| Formula | Symmetry | Case | Functional | Result |
|---|---|---|---|---|
| dialuminium titanium pentaoxide | Cmc2₁ | uniaxial strain ∥ [010]: +2% | PBEsol | V/N 10 Å³ per atom |
| NiPtCu₆ | Fm3̄m | - | PBE | total density of states (TDOS) at EF 0.510 states/eV per atom; Voigt–Reuss–Hill shear modulus 52.38 GPa; modulus of elasticity (Hill average) 141.8 GPa; elastic tensor component C11 197.6 GPa; elastic tensor component C12 143.5 GPa; elastic tensor component C44 81.34 GPa |